Computed values

[PET-MAD-S 1.6 (machine-learned potential)] orthorhombic ZnSb2 (Pna21): E_form = -0.07 eV atom⁻¹
[GGA-PBEsol] B3GaSb4 (P3m1): E_form = 0.37 eV atom⁻¹
[GGA-PBEsol] rhombohedral Zn2HgMgSe4 (R3m): E_form = -0.66 eV atom⁻¹
[GGA-PBEsol] Ti3NbCu2Al6 (R3m): E_form = -0.39 eV atom⁻¹
[optB88-vdW] tetragonal MnAuCaSi2 (I-4m2): E_form = -0.41 eV atom⁻¹
[SCAN] trigonal TiSnSSe3 (P3m1) (remark: doubtful: it includes the strain energy of another functional's geometry): E_form = -0.81 eV atom⁻¹
[PET-OMAD-S (machine-learned potential)] hexagonal Al6PdGe2 (P-62m): E_form = -0.19 eV atom⁻¹
[GGA-PBEsol] hexagonal Ti4SiC2Sb (P-6m2): E_form = -0.82 eV atom⁻¹